Computed values

An O atom (bonded to 1 In and 3 Zn; 3.66 Å from the defect) at an O vacancy holding one H (charge -1; as H on metal; the missing O was bonded to 1 In, 1 Ga and 1 Zn; nearest metals Zn at 1.5 Å, Ga at 1.9 Å, In at 2.2 Å, Zn at 2.7 Å and In at 3.1 Å) in low-density a-InGaZnO4 (ρ = 5.24 g/cm³) was studied in DFT-r2SCAN (remark: not checked against measurements; a learned potential made the glass; metals trap two of the electrons, and in HSE06 such forms are almost never as stable as charge +1; without the cell's charged background, about 0.2 eV higher per unit of positive charge; with the core hole its sign may differ), where its O 1s binding energy shift in the initial-state approximation, relative to the O mean in the pristine film equals 0.23 eV and its initial-state ΔBE(O 1s) vs. the same atom without the defect equals -0.03 eV.
the H-transfer step from adsorbed CH3C(O)CHCHCHC to the Rh(211) surface, CH3C(O)CHCHCHC* → CH2C(O)CHCHCHC* + H* was studied in optB88-vdW//rev-vdW-DF2 (remark: not checked against measurements), where its reaction energy with each species adsorbed separately equals 0.14 eV.
Within rev-vdW-DF2, adsorbed NH3 on the Al-terminated γ-TiAl(110) surface (remark: this method missed its lab check) is found to have an Ead (negative = bound) of -0.88 eV.
Within optB88-vdW//rev-vdW-DF2, dissociation of adsorbed CH3CC into adsorbed CH2CC and an adsorbed H atom on Si-terminated PtSi(011) (axes b < a < c) (remark: not checked against measurements) is found to have a reaction energy with each species adsorbed separately of -0.24 eV.
Within r2SCAN+rVV10//rev-vdW-DF2, C2 adsorbed on Ni-terminated δ-Ni2Si(100) (axes b < a < c) (remark: the same calculation in rev-vdW-DF2 missed its lab check) is found to have a formation energy w.r.t. CH4(g) + H2(g) of 4.12 eV.
An O atom (bonded to 1 Si at 1.60 Å and 1 Hf at 1.99 Å with an angle of 131°; 1.7 Å into the amorphous SiO2 from the SiO2/Hf0.5Zr0.5O2 interface nearest the channel's lower face) in a stack of Hf0.5Zr0.5O2-on-SiO2 dielectric stack on the (001) surface of silicon was studied in HSE06 ΔSCF (remark: atoms' shifts narrowly missed their lab check; one small model of the interface), where its O 1s photoelectron peak shift in binding energy, zeroed at the mean line within the amorphous SiO2 film on the channel's upper side equals -1.44 eV.
Within r2SCAN+rVV10 on rescaled rev-vdW-DF2 geometries, Pt_Si in IrSi(011) (Si termination, depth 1.5 Å) (indexed with b < a < c) (remark: the same calculation in rev-vdW-DF2 missed its lab check on pure metals) is found to have a reaction energy ΔE for host + Pt(s) → Pt-substituted host + Si(s) of 2.72 eV.
An O atom (of a hydroxyl; neighbours Ga at 1.94 Å (which has 5 O), Zn at 2.00 Å (4 O); H at 0.969 Å; 0.97 Å from the defect) at interstitial H (charge -1; as a hydroxyl; nearest metals Ga at 2.4 Å, Zn at 2.5 Å, In at 3.1 Å, Ga at 3.4 Å and Zn at 3.7 Å) in a-InGaZnO (In:Ga:Zn = 1:3:2) was studied in HSE06 ΔSCF on r2SCAN geometries (remark: a learned potential made the glass; it may ionize in a larger cell; metals trap two of the electrons, and in HSE06 such forms are almost never as stable as charge +1; without the cell's charged background, about 0.2 eV higher per unit of positive charge), where its EB(O 1s) − ⟨EB(O 1s, defect-free film)⟩ equals 1.05 eV.
The O atom (of those within 4 Å) whose 1s level changes most at an O vacancy holding one H (charge -1; with two electrons trapped on metals) in a-InGaZnO (In:Ga:Zn = 1:1:2) was studied in HSE06 on r2SCAN geometries (remark: such values missed their lab check; a learned potential made the glass; most sites may ionize in a larger cell; most sites include a lasting rearrangement of the glass; most sites are probably less stable than at charge +1), where its mean abs(C_Q) of ¹⁷O over 13 sites equals 3.80 MHz, its smallest absolute ¹⁷O quadrupole coupling constant C_Q among 13 sites equals 2.06 MHz, its max abs(C_Q) of ¹⁷O over 13 sites equals 5.60 MHz and its ¹⁷O NQCC (C_Q) magnitude scatter (1σ, N = 13 sites) equals 1.20 MHz.
The reaction MoO2Cl2 → MoO2Cl* + Cl* at a full inhibitor layer of 3-hexyne (bound by hexyne → C6H9* + ½ H2; 3.0 per nm²) on bare platinum(111) (A = 1.67 nm², P = 10 Pa) was studied in transition-state theory on optB88-vdW//r2SCAN+rVV10 (remark: not checked against measurements; an unconfirmed saddle; the product can fall back, so it assumes a further step that takes 1 s; with estimated vibrations), where its log10 of the net rate per site in s⁻¹ at 250 °C, ignoring competing reactions equals -25.1, its log10 of the net rate per site in s⁻¹ at 400 °C, ignoring competing reactions equals -22.4 and its log10 of the net rate per site in s⁻¹ at 550 °C, ignoring competing reactions equals -20.7.
V_O defect in amorphous In-Ga-Zn oxide, In/Ga/Zn = 1/2/1 (independent structural model 4 with 171 atoms) was studied in HISS + transition-state theory with r2SCAN prefactors (remark: a learned potential made the glass; not checked against measurements; corrected for the glass's own relaxation), where its log10 defect diffusivity (cm²/s), 100 °C, EF at conduction band minimum, trapping at q = 0 equals -27.7, its log10 defect diffusivity (cm²/s), 200 °C, EF at conduction band minimum, trapping at q = 0 equals -22.2, its log10 defect diffusivity (cm²/s), 300 °C, EF at conduction band minimum, trapping at q = 0 equals -18.6 and its log10 defect diffusivity (cm²/s), 400 °C, EF at conduction band minimum, trapping at q = 0 equals -16.1.
gaseous Si(nPr)(OMe)2 (name: dimethoxo(propyl)silicon) was studied in binary-encounter-Bethe (BEB) theory on Hartree-Fock orbitals with an ωB97M-V threshold (remark: not checked against measurements), where its total ionization cross section at an incident electron energy of 8 eV equals 0.165 Å², its total ionization cross section at an incident electron energy of 10 eV equals 0.495 Å², its total ionization cross section at an incident electron energy of 12 eV equals 0.792 Å², its total ionization cross section at an incident electron energy of 15 eV equals 2.21 Å², its total ionization cross section at an incident electron energy of 20 eV equals 6.05 Å² and its total ionization cross section at an incident electron energy of 30 eV equals 12.3 Å².
Within binary-encounter-Bethe (BEB) theory on Hartree-Fock orbitals with an ωB97M-V threshold, gaseous OsF6 (name: osmium hexafluoride) (remark: not checked against measurements; its ionization threshold is unsure; Hartree-Fock's electronic state may differ from DFT's) is found to have a total ionization cross section at an incident electron energy of 15 eV of 0.0857 Å², a total ionization cross section at an incident electron energy of 20 eV of 0.426 Å², a total ionization cross section at an incident electron energy of 30 eV of 2.90 Å², a total ionization cross section at an incident electron energy of 50 eV of 6.18 Å², a total ionization cross section at an incident electron energy of 70 eV of 7.76 Å² and a total ionization cross section at an incident electron energy of 100 eV of 8.70 Å².
Within DFT-HSE06, an O vacancy holding two H (charge +1; as two H on metals; the missing O was bonded to 2 Ga and 2 Zn; nearest metals Ga at 2.2 Å, Zn at 2.4 Å, Ga at 2.4 Å, Zn at 2.6 Å and Ga at 3.6 Å) in amorphous Ga-Zn oxide (Ga:Zn = 2:1) (remark: not checked against measurements; a learned potential made the glass) is found to have a ΔE vs. the mean of the q+1 and q−1 charge states (state q never stable if ΔE > 0) of 2.20 eV.
the reaction H2O2 + [SiH2(BH3)(SiH2OH)]⁻ → H2O + [SiH2(BH3)(OSiH2OH)]⁻ in aqueous solution (undissociated species, c = 1 mol/L, pure H2O as implicit solvent only) was studied in r2SCAN-D4/SMD//B3LYP-D4 (remark: checked against only a few measurements), where its Gibbs free energy of reaction at 25 °C equals -521.6 kJ/mol.
Within DFT (LDA), P42/nmc Hf0.5Zr0.5O2 containing 6.25 cation% Al, 6.25 cation% Sc and compensating vacancies on 3.12% of O sites (unstressed, disorder represented by a single Hf14Zr14Al2Sc2O62 quasirandom cell) (remark: not checked against measurements; the tetragonal cell is distorted, and is tetragonal only on average; the cell is held, and may deform if free) is found to have an average high-frequency dielectric constant ε∞ of 5.16.
cyclo[CH(SiCl2)CHCHCHCH] adsorbed on Si-terminated NiSi2(111) was studied in r2SCAN+rVV10//rev-vdW-DF2 (remark: the same calculation in rev-vdW-DF2 missed its lab check), where its E_f (vs. HCl(g), SiH4(g), CH4(g), H2(g)) equals 3.02 eV.
An In atom (bonded to 6 O; 3.99 Å from the defect) at an O vacancy holding one H (charge +1; as H on metal; the missing O was bonded to 3 In; nearest metals In at 2.0 Å, In at 2.3 Å, In at 2.4 Å, In at 3.1 Å and In at 3.6 Å) in amorphous In-Ga-Zn oxide (In:Ga:Zn = 10:1:1) was studied in DFT-r2SCAN (remark: such values missed their lab check, which had only other elements; a learned potential made the glass), where its quadrupole coupling constant C_Q of ¹¹⁵In equals 134 MHz and its quadrupolar asymmetry parameter ηQ equals 0.47.
Within RPBE//rev-vdW-DF2, the reaction Al(CH3CH(CH2)CH3)(iPr-amd)* → Al(iPr-amd)* + CH3CH(CH2)CH3* on Al/Ni-terminated NiAl(110) (iPr-amd: N,N'-diisopropylacetamidinate) (remark: this method puts whole depositions too far uphill) is found to have a reaction energy with each species adsorbed separately of -0.09 eV.
W(C2H5)F5* → WF5* + C2H5* on W(110) was studied in harmonic transition-state theory on RPBE//rev-vdW-DF2 (remark: only an estimate, as no saddle converged; a reactant or product has no intact minimum), where its log10 of the reverse rate constant in s⁻¹ at 300 °C, per site at unit coverages equals -2.9.
A C atom (in C2H5; bonded to 2 H and C, and to Si of the surface) of reacted GaEt3 (split into C4H10Ga (on Si and Ti) and C2H5 (on Si and Ti)) on clean C54 TiSi2(001) surface (adsorbed at an areal density of 0.64/nm²) was studied in r2SCAN on r2SCAN+rVV10 geometries (remark: the thin slab distorts; the surface is metastable, as it has a lower form; other products may be lower), where its net Bader charge of the carbon atom in the ground state equals -0.60 e, its Bader charge on C in the core-hole state, including the charge of the hole equals -1.31 e and its change in adsorbate Bader electron population from the ground state to the core-hole state (overestimates electron transfer) equals 0.47.
An O atom (bonded to 2 Si at 1.62 to 1.64 Å with an angle of 133°; 3.4 Å from the defect's centre; 3.0 Å into the amorphous SiO2 from the interface) at an O vacancy (charge 0; 0.7 Å into the amorphous SiO2 from the interface) in a stack of SiO2 on Si0.75Ge0.25(001) strained to Si was studied in r2SCAN ΔSCF on HSE06 geometries (remark: atoms' shifts narrowly missed their lab check; one small model of the interface; the alloy is an ordered stand-in), where its change in the same atom's O 1s binding energy on introducing the defect equals 0.01 eV.
Within DFT-r2SCAN, an interstitial ruthenium atom (Ru_i) in zincblende GaP is found to have a Ru–Ga nearest-neighbour bond length for charge +2 of 2.52 Å, a Ru–Ga nearest-neighbour bond length for charge +1 of 2.49 Å and a Ru–Ga nearest-neighbour bond length for charge 0 of 2.47 Å.
Within DFT-HSE06, O vacancy with 2 added F atoms near the amorphous Al2O3/amorphous InGaZnO4 interface (5.1 Å into the a-Al2O3 from interface 1) (remark: one site in one model; a nearby site is lower; a lower state of another sort isn't counted; a lower structure may be missing; not checked against measurements) is found to have an energy required to remove 2 F as free atoms, with EF at the VBM of amorphous InGaZnO4 of 4.90 eV, a total binding energy with respect to 2 isolated F atoms (positive = stable), Fermi level at the middle of the a-InGaZnO4 band gap of 7.53 eV and an energy released on binding 2 free F atoms, for EF = E_CBM of amorphous InGaZnO4 of 10.15 eV.